First-principles data

formula  space group  method  remark  energy of mixing from CsLiSe and CsLiS in the Cmcm structure [meV/atom]
Cs4Li4Se3S  Cm, monoclinic  AM05  doubtful: it includes the strain energy of another functional's geometry  0.911